Calculated properties

F3NaOSn (Pnma) by HSE06 -> calculated energy gap including spin-orbit interaction 4.95 eV, formation energy with respect to competing phases 97 meV per atom
BiDy3O8Rb4 (P6_3/mmc), (10-11) face by r2SCAN (remark: a learned potential puts a cut that couldn't be used 0.08 J/m² lower; 4f levels left out) -> ionization energy (IE) calculated with a semilocal XC functional 3.70 eV, depth of the conduction band minimum below the vacuum level in semilocal DFT 0.51 eV
Ge2Pt2Sm (P4/nmm), (112) face by r2SCAN -> surface energy σ 1.05 J m-2
Nb2O3V (P4/mmm) by PBEsol -> volume per atom 11.5 Å³ per atom
FO9Pb2Sb3 (R-3) by HSE06+D3 -> calculated direct gap Eg^dir 4.20 eV, calculated energy gap including spin-orbit interaction 3.67 eV, density ρ 6.76 g/cm³, formation energy with respect to competing phases 50 meV per atom
Ag7CmV7MoO8F32 (P1) by r2SCAN -> density ρ 4.96 g/cm³, formation energy with respect to competing phases 26 meV per atom, cohesion energy 4.60 eV per atom
YCu2ScTeSe3 (P3m1) by HSE06 -> volume per atom 23.7 Å³ per atom
AlGa3O6 (P2_1/m), carriers: electrons by HSE06 with spin-orbit coupling where it matters, at 300 K -> density of states effective mass for electrons mde with the HSE06 hybrid functional 0.32 m₀